Relaxed structures from a DFT study of these cases:
- the etch step (*Ge)2(*GeCl)SiCl + Cl2(g) → (*Ge)(*GeCl)SiCl2 + *GeCl (Cl2 breaking the Si-Ge back bond; Ge in place of three of the site's Si neighbours) on Si(100)-(2×1), with one Cl on each dimer atom
- the etch step Cl2(g) → Cl (held as an anion, near the surface but with no covalent bond to it) + Cl (on the site's own Si and its neighbour Ge), with the surface's Si-Ge parted (the first reaction of Cl2 near the Si-Ge back bond of (*Ge)2(*GeCl)SiCl; Ge in place of three of the site's Si neighbours) on Si(100)-(2×1), with one Cl on each dimer atom

They can include metastable forms, forms that only their symmetry keeps from distorting, and reference structures, such as a clean host or a free molecule. Many lattices were held, and may come from another functional. Learned potentials proposed many of the starting structures, and made any amorphous part.

A slab (10 Cl, 3 Ge, 16 H and 53 Si atoms), relaxed in r2SCAN+rVV10 with the first 32 atoms held:
82
Lattice="10.8715 0 0 0 10.8715 0 0 0 27.5" pbc="T T F"
H 0.805 0.805 6.004
H 6.24 0.804 6
H 1.913 1.913 6.004
H 7.35 1.914 6
H 3.523 3.523 6.004
H 8.958 3.522 6
H 4.63 4.63 6.004
H 10.068 4.632 6
H 0.804 6.24 6
H 6.241 6.241 6.004
H 1.914 7.35 6
H 7.348 7.348 6.004
H 3.522 8.958 6
H 8.959 8.959 6.004
H 4.632 10.068 6
H 10.066 10.066 6.004
Si 0 0 6.927
Si 5.436 0 6.927
Si 2.718 2.718 6.927
Si 8.154 2.718 6.927
Si 0 5.436 6.927
Si 5.436 5.436 6.927
Si 2.718 8.154 6.927
Si 8.154 8.154 6.927
Si 4.077 1.359 8.286
Si 9.513 1.359 8.286
Si 1.359 4.077 8.286
Si 6.795 4.077 8.286
Si 4.077 6.795 8.286
Si 9.513 6.795 8.286
Si 1.359 9.513 8.286
Si 6.795 9.513 8.286
Si 8.131 0.023 9.642
Si 5.458 2.695 9.642
Si 10.851 2.74 9.64
Si 8.173 5.415 9.639
Si 2.7 5.453 9.644
Si 0.019 8.133 9.638
Si 5.414 8.174 9.639
Si 2.738 10.852 9.64
Si 1.36 1.362 10.92
Si 4.082 4.072 10.928
Si 6.793 6.794 10.92
Si 9.51 9.513 10.918
Si 6.795 1.359 11.079
Si 9.511 4.077 11.067
Si 1.357 6.795 11.066
Si 4.076 9.513 11.067
Si 10.868 0.003 12.237
Si 2.728 2.706 12.245
Si 5.45 5.424 12.243
Si 8.148 8.157 12.239
Si 8.164 2.716 12.471
Si 10.853 5.453 12.453
Si 2.701 8.168 12.453
Si 5.437 10.86 12.47
Si 9.574 1.284 13.722
Si 3.993 1.383 13.716
Si 6.768 4.159 13.717
Si 9.447 6.87 13.713
Si 6.865 9.449 13.727
Si 1.282 9.574 13.711
Ge 1.397 4.013 13.758
Ge 4.14 6.75 13.756
Si 2.209 0.472 14.941
Si 7.677 5.944 14.945
Si 10.365 8.659 14.927
Si 8.657 10.368 14.934
Si 0.487 2.165 14.965
Ge 4.941 3.209 14.953
Si 3.204 4.946 15.003
Si 5.982 7.664 14.971
Cl 0.008 2.647 16.903
Cl 2.743 5.443 16.942
Cl 8.193 5.424 16.863
Cl 5.498 8.145 16.909
Cl 10.865 8.154 16.855
Cl 2.732 10.834 16.861
Cl 8.169 10.864 16.866
Cl 5.483 2.673 16.984
Cl 0.239 5.4 19.189
Cl 9.576 6.047 20.277

A slab (10 Cl, 3 Ge, 16 H and 53 Si atoms), relaxed in r2SCAN+rVV10 with the first 32 atoms held:
82
Lattice="10.8715 0 0 0 10.8715 0 0 0 27.5" pbc="T T F"
H 0.805 0.805 6.004
H 6.24 0.804 6
H 1.913 1.913 6.004
H 7.35 1.914 6
H 3.523 3.523 6.004
H 8.958 3.522 6
H 4.63 4.63 6.004
H 10.068 4.632 6
H 0.804 6.24 6
H 6.241 6.241 6.004
H 1.914 7.35 6
H 7.348 7.348 6.004
H 3.522 8.958 6
H 8.959 8.959 6.004
H 4.632 10.068 6
H 10.066 10.066 6.004
Si 0 0 6.927
Si 5.436 0 6.927
Si 2.718 2.718 6.927
Si 8.154 2.718 6.927
Si 0 5.436 6.927
Si 5.436 5.436 6.927
Si 2.718 8.154 6.927
Si 8.154 8.154 6.927
Si 4.077 1.359 8.286
Si 9.513 1.359 8.286
Si 1.359 4.077 8.286
Si 6.795 4.077 8.286
Si 4.077 6.795 8.286
Si 9.513 6.795 8.286
Si 1.359 9.513 8.286
Si 6.795 9.513 8.286
Si 8.131 0.023 9.641
Si 5.459 2.695 9.642
Si 10.852 2.74 9.64
Si 8.173 5.415 9.639
Si 2.701 5.453 9.644
Si 0.019 8.133 9.638
Si 5.413 8.174 9.64
Si 2.738 10.853 9.639
Si 1.359 1.361 10.921
Si 4.081 4.071 10.927
Si 6.793 6.794 10.92
Si 9.51 9.513 10.918
Si 6.795 1.359 11.079
Si 9.511 4.077 11.067
Si 1.358 6.795 11.066
Si 4.076 9.513 11.067
Si 10.868 0.002 12.237
Si 2.728 2.706 12.244
Si 5.45 5.424 12.242
Si 8.148 8.156 12.238
Si 8.164 2.716 12.47
Si 10.854 5.453 12.453
Si 2.701 8.168 12.454
Si 5.438 10.86 12.47
Si 9.575 1.284 13.721
Si 3.993 1.383 13.715
Si 6.767 4.157 13.717
Si 9.447 6.87 13.712
Si 6.865 9.448 13.726
Si 1.281 9.573 13.712
Ge 1.397 4.013 13.757
Ge 4.14 6.75 13.756
Si 2.209 0.471 14.94
Si 7.678 5.942 14.942
Si 10.363 8.658 14.93
Si 8.655 10.368 14.933
Si 0.488 2.164 14.964
Ge 4.938 3.21 14.952
Si 3.203 4.947 15.002
Si 5.983 7.663 14.971
Cl 0.008 2.646 16.902
Cl 2.742 5.441 16.941
Cl 8.195 5.422 16.86
Cl 5.506 8.14 16.912
Cl 10.86 8.153 16.86
Cl 2.734 10.832 16.86
Cl 8.16 10.869 16.862
Cl 5.475 2.676 16.986
Cl 0.225 5.37 19.207
Cl 9.578 6.126 20.245

A slab (10 Cl, 3 Ge, 16 H and 53 Si atoms), relaxed in r2SCAN+rVV10 with the first 32 atoms held:
82
Lattice="10.8715 0 0 0 10.8715 0 0 0 27.5" pbc="T T F"
H 0.805 0.805 6.004
H 6.24 0.804 6
H 1.913 1.913 6.004
H 7.35 1.914 6
H 3.523 3.523 6.004
H 8.958 3.522 6
H 4.63 4.63 6.004
H 10.068 4.632 6
H 0.804 6.24 6
H 6.241 6.241 6.004
H 1.914 7.35 6
H 7.348 7.348 6.004
H 3.522 8.958 6
H 8.959 8.959 6.004
H 4.632 10.068 6
H 10.066 10.066 6.004
Si 0 0 6.927
Si 5.436 0 6.927
Si 2.718 2.718 6.927
Si 8.154 2.718 6.927
Si 0 5.436 6.927
Si 5.436 5.436 6.927
Si 2.718 8.154 6.927
Si 8.154 8.154 6.927
Si 4.077 1.359 8.286
Si 9.513 1.359 8.286
Si 1.359 4.077 8.286
Si 6.795 4.077 8.286
Si 4.077 6.795 8.286
Si 9.513 6.795 8.286
Si 1.359 9.513 8.286
Si 6.795 9.513 8.286
Si 2.717 0.03 9.609
Si 8.125 0.022 9.639
Si 5.451 2.702 9.65
Si 10.852 2.749 9.644
Si 0.029 8.109 9.635
Si 5.431 8.149 9.616
Si 2.702 5.441 9.652
Si 8.175 5.412 9.684
Si 1.349 1.383 10.942
Si 9.497 9.479 10.885
Si 4.112 9.568 10.928
Si 4.044 4.04 10.96
Si 6.736 6.762 10.978
Si 6.801 1.378 11.078
Si 9.576 4.093 11.12
Si 1.371 6.776 11.084
Si 10.822 0 12.185
Si 8.17 8.108 12.227
Si 2.737 2.67 12.329
Si 5.335 5.396 12.341
Si 2.706 8.315 12.276
Si 5.46 10.806 12.407
Si 8.162 2.75 12.47
Si 0.1 5.408 12.585
Si 1.244 9.568 13.622
Si 3.979 1.212 13.69
Si 9.554 1.269 13.677
Si 6.735 4.149 13.75
Si 9.44 6.808 13.721
Ge 4.149 7.076 13.683
Si 6.929 9.459 13.679
Ge 1.555 3.952 14.007
Si 10.37 8.614 14.862
Si 8.711 10.337 14.924
Si 2.153 0.374 14.96
Si 0.416 2.096 14.986
Ge 5.151 2.835 14.957
Si 7.637 5.95 14.988
Si 6.034 7.761 14.994
Cl 2.386 6.892 15.075
Si 3.327 4.058 15.86
Cl 6.14 1.988 16.692
Cl 10.33 2.613 16.74
Cl 10.813 8.117 16.81
Cl 2.693 10.475 16.783
Cl 8.123 5.488 16.926
Cl 5.614 8.478 16.862
Cl 8.418 10.594 16.935
Cl 4.365 5.467 16.967
Cl 2.593 2.912 17.394

A slab (10 Cl, 3 Ge, 16 H and 53 Si atoms), relaxed in r2SCAN+rVV10 with the first 32 atoms held:
82
Lattice="10.8715 0 0 0 10.8715 0 0 0 27.5" pbc="T T F"
H 0.805 0.805 6.004
H 6.24 0.804 6
H 1.913 1.913 6.004
H 7.35 1.914 6
H 3.523 3.523 6.004
H 8.958 3.522 6
H 4.63 4.63 6.004
H 10.068 4.632 6
H 0.804 6.24 6
H 6.241 6.241 6.004
H 1.914 7.35 6
H 7.348 7.348 6.004
H 3.522 8.958 6
H 8.959 8.959 6.004
H 4.632 10.068 6
H 10.066 10.066 6.004
Si 0 0 6.927
Si 5.436 0 6.927
Si 2.718 2.718 6.927
Si 8.154 2.718 6.927
Si 0 5.436 6.927
Si 5.436 5.436 6.927
Si 2.718 8.154 6.927
Si 8.154 8.154 6.927
Si 4.077 1.359 8.286
Si 9.513 1.359 8.286
Si 1.359 4.077 8.286
Si 6.795 4.077 8.286
Si 4.077 6.795 8.286
Si 9.513 6.795 8.286
Si 1.359 9.513 8.286
Si 6.795 9.513 8.286
Si 8.131 0.022 9.641
Si 5.459 2.695 9.643
Si 10.851 2.739 9.641
Si 8.173 5.416 9.639
Si 2.701 5.451 9.643
Si 0.02 8.133 9.639
Si 5.414 8.174 9.639
Si 2.737 10.853 9.64
Si 1.361 1.363 10.923
Si 4.082 4.071 10.928
Si 6.794 6.795 10.919
Si 9.51 9.514 10.918
Si 6.796 1.358 11.079
Si 9.51 4.077 11.069
Si 1.358 6.791 11.064
Si 4.078 9.514 11.067
Si 10.866 0.006 12.236
Si 2.729 2.707 12.249
Si 5.451 5.426 12.241
Si 8.149 8.157 12.238
Si 2.702 8.166 12.448
Si 8.164 2.713 12.474
Si 10.855 5.449 12.454
Si 5.438 10.862 12.472
Si 9.58 1.287 13.73
Si 3.995 1.385 13.721
Si 6.765 4.159 13.718
Si 9.448 6.869 13.709
Si 6.866 9.448 13.725
Si 1.281 9.572 13.701
Ge 1.398 4.01 13.764
Ge 4.142 6.751 13.754
Si 2.212 0.46 14.938
Si 7.68 5.942 14.943
Si 10.367 8.657 14.923
Si 8.659 10.365 14.931
Si 0.495 2.162 14.981
Ge 4.931 3.222 14.955
Si 3.193 4.964 15.01
Si 5.985 7.664 14.972
Cl 2.745 10.763 16.835
Cl 0.032 2.633 16.924
Cl 8.206 5.416 16.859
Cl 2.707 5.496 16.924
Cl 5.515 8.145 16.912
Cl 10.866 8.149 16.851
Cl 8.168 10.858 16.864
Cl 5.537 2.677 16.98
Cl 3.257 2.651 19.063
Cl 1.694 2.575 20.308

A slab (10 Cl, 3 Ge, 16 H and 53 Si atoms), relaxed in r2SCAN+rVV10 with the first 32 atoms held:
82
Lattice="10.8715 0 0 0 10.8715 0 0 0 27.5" pbc="T T F"
H 0.805 0.805 6.004
H 6.24 0.804 6
H 1.913 1.913 6.004
H 7.35 1.914 6
H 3.523 3.523 6.004
H 8.958 3.522 6
H 4.63 4.63 6.004
H 10.068 4.632 6
H 0.804 6.24 6
H 6.241 6.241 6.004
H 1.914 7.35 6
H 7.348 7.348 6.004
H 3.522 8.958 6
H 8.959 8.959 6.004
H 4.632 10.068 6
H 10.066 10.066 6.004
Si 0 0 6.927
Si 5.436 0 6.927
Si 2.718 2.718 6.927
Si 8.154 2.718 6.927
Si 0 5.436 6.927
Si 5.436 5.436 6.927
Si 2.718 8.154 6.927
Si 8.154 8.154 6.927
Si 4.077 1.359 8.286
Si 9.513 1.359 8.286
Si 1.359 4.077 8.286
Si 6.795 4.077 8.286
Si 4.077 6.795 8.286
Si 9.513 6.795 8.286
Si 1.359 9.513 8.286
Si 6.795 9.513 8.286
Si 5.466 2.687 9.636
Si 10.853 2.737 9.637
Si 8.171 5.422 9.635
Si 2.693 5.461 9.64
Si 0.013 8.14 9.65
Si 5.415 8.174 9.635
Si 2.732 10.855 9.638
Si 8.139 0.015 9.651
Si 1.343 1.347 10.927
Si 4.083 4.07 10.898
Si 6.809 6.814 10.92
Si 9.511 9.515 10.956
Si 6.799 1.354 11.081
Si 9.515 4.084 11.052
Si 1.354 6.799 11.074
Si 4.068 9.507 11.055
Si 2.731 2.707 12.206
Si 5.457 5.42 12.195
Si 10.87 0.002 12.291
Si 8.149 8.158 12.288
Si 8.19 2.714 12.455
Si 10.842 5.455 12.456
Si 2.699 8.176 12.462
Si 5.436 10.837 12.456
Si 6.818 4.21 13.645
Si 3.947 1.344 13.652
Ge 1.385 3.965 13.708
Ge 4.199 6.753 13.701
Si 9.567 1.303 13.771
Si 9.464 6.874 13.768
Si 6.849 9.459 13.769
Si 1.282 9.559 13.774
Ge 5.209 2.956 14.861
Si 2.208 0.477 14.975
Si 0.491 2.176 15.012
Si 2.839 5.316 14.993
Si 7.681 5.946 14.975
Si 5.981 7.658 15.005
Si 10.329 8.692 14.991
Si 8.639 10.386 14.97
Cl 1.7 6.535 16.122
Cl 6.246 1.941 16.447
Cl 3.89 4.178 16.495
Cl 2.813 0.017 16.875
Cl 0.102 2.751 16.929
Cl 8.135 5.339 16.875
Cl 5.401 8.056 16.922
Cl 10.551 8.438 17.019
Cl 8.33 10.696 16.972
Cl 2.848 4.952 18.712

A slab (10 Cl, 3 Ge, 16 H and 53 Si atoms), relaxed in r2SCAN+rVV10 with the first 32 atoms held:
82
Lattice="10.8715 0 0 0 10.8715 0 0 0 27.5" pbc="T T F"
H 0.805 0.805 6.004
H 6.24 0.804 6
H 1.913 1.913 6.004
H 7.35 1.914 6
H 3.523 3.523 6.004
H 8.958 3.522 6
H 4.63 4.63 6.004
H 10.068 4.632 6
H 0.804 6.24 6
H 6.241 6.241 6.004
H 1.914 7.35 6
H 7.348 7.348 6.004
H 3.522 8.958 6
H 8.959 8.959 6.004
H 4.632 10.068 6
H 10.066 10.066 6.004
Si 0 0 6.927
Si 5.436 0 6.927
Si 2.718 2.718 6.927
Si 8.154 2.718 6.927
Si 0 5.436 6.927
Si 5.436 5.436 6.927
Si 2.718 8.154 6.927
Si 8.154 8.154 6.927
Si 4.077 1.359 8.286
Si 9.513 1.359 8.286
Si 1.359 4.077 8.286
Si 6.795 4.077 8.286
Si 4.077 6.795 8.286
Si 9.513 6.795 8.286
Si 1.359 9.513 8.286
Si 6.795 9.513 8.286
Si 8.131 0.023 9.641
Si 5.459 2.694 9.643
Si 10.851 2.74 9.64
Si 8.172 5.416 9.639
Si 2.702 5.453 9.643
Si 0.019 8.133 9.638
Si 5.414 8.174 9.64
Si 2.739 10.851 9.639
Si 1.358 1.359 10.918
Si 4.082 4.072 10.927
Si 6.792 6.794 10.921
Si 9.509 9.514 10.917
Si 6.795 1.358 11.08
Si 9.509 4.076 11.067
Si 1.36 6.795 11.065
Si 4.077 9.514 11.068
Si 10.867 0.003 12.237
Si 2.726 2.704 12.238
Si 5.449 5.424 12.245
Si 8.147 8.16 12.238
Si 10.854 5.451 12.448
Si 8.163 2.714 12.473
Si 2.703 8.168 12.453
Si 5.438 10.86 12.474
Si 9.575 1.284 13.725
Si 3.992 1.387 13.713
Ge 1.396 4.008 13.749
Si 6.769 4.159 13.721
Si 9.451 6.872 13.704
Si 6.865 9.446 13.732
Si 1.283 9.574 13.709
Ge 4.142 6.75 13.759
Si 2.209 0.472 14.939
Ge 4.928 3.221 14.95
Si 7.689 5.942 14.94
Si 10.367 8.658 14.926
Si 8.658 10.366 14.935
Si 0.488 2.166 14.968
Si 3.185 4.956 15.002
Si 5.987 7.658 14.98
Cl 8.249 5.412 16.841
Cl 0.009 2.64 16.907
Cl 2.656 5.445 16.916
Cl 5.513 8.124 16.922
Cl 10.87 8.162 16.856
Cl 2.741 10.822 16.853
Cl 8.172 10.858 16.869
Cl 5.472 2.631 16.98
Cl 5.497 4.916 19.076
Cl 5.571 6.462 20.34

A slab (10 Cl, 3 Ge, 16 H and 53 Si atoms), relaxed in r2SCAN+rVV10 with the first 32 atoms held:
82
Lattice="10.8715 0 0 0 10.8715 0 0 0 27.5" pbc="T T F"
H 0.805 0.805 6.004
H 6.24 0.804 6
H 1.913 1.913 6.004
H 7.35 1.914 6
H 3.523 3.523 6.004
H 8.958 3.522 6
H 4.63 4.63 6.004
H 10.068 4.632 6
H 0.804 6.24 6
H 6.241 6.241 6.004
H 1.914 7.35 6
H 7.348 7.348 6.004
H 3.522 8.958 6
H 8.959 8.959 6.004
H 4.632 10.068 6
H 10.066 10.066 6.004
Si 0 0 6.927
Si 5.436 0 6.927
Si 2.718 2.718 6.927
Si 8.154 2.718 6.927
Si 0 5.436 6.927
Si 5.436 5.436 6.927
Si 2.718 8.154 6.927
Si 8.154 8.154 6.927
Si 4.077 1.359 8.286
Si 9.513 1.359 8.286
Si 1.359 4.077 8.286
Si 6.795 4.077 8.286
Si 4.077 6.795 8.286
Si 9.513 6.795 8.286
Si 1.359 9.513 8.286
Si 6.795 9.513 8.286
Si 8.13 0.024 9.642
Si 5.459 2.695 9.642
Si 10.851 2.74 9.639
Si 8.172 5.415 9.639
Si 2.701 5.453 9.644
Si 0.02 8.134 9.638
Si 5.414 8.174 9.639
Si 2.739 10.852 9.639
Si 1.359 1.361 10.918
Si 4.082 4.072 10.928
Si 6.792 6.793 10.921
Si 9.511 9.514 10.917
Si 6.795 1.36 11.08
Si 9.51 4.077 11.067
Si 1.359 6.796 11.066
Si 4.077 9.513 11.068
Si 10.868 0.004 12.236
Si 2.726 2.706 12.241
Si 5.449 5.425 12.246
Si 8.149 8.157 12.237
Si 8.164 2.717 12.472
Si 10.854 5.452 12.451
Si 2.702 8.169 12.454
Si 5.437 10.862 12.47
Si 9.576 1.285 13.723
Si 3.993 1.387 13.713
Si 6.767 4.159 13.721
Si 9.449 6.871 13.71
Si 6.868 9.451 13.724
Si 1.283 9.576 13.71
Ge 1.4 4.015 13.754
Ge 4.139 6.75 13.76
Si 2.209 0.476 14.94
Si 7.679 5.947 14.941
Si 10.369 8.658 14.925
Si 8.66 10.366 14.934
Si 0.487 2.17 14.966
Ge 4.936 3.212 14.955
Si 3.199 4.95 15.009
Si 5.984 7.668 14.968
Cl 10.869 2.652 16.902
Cl 2.704 5.43 16.937
Cl 8.203 5.431 16.862
Cl 0.005 8.155 16.854
Cl 5.507 8.16 16.906
Cl 2.737 10.834 16.858
Cl 8.173 10.856 16.868
Cl 5.481 2.647 16.977
Cl 5.534 5.535 19.372
Cl 4.235 4.267 20.182
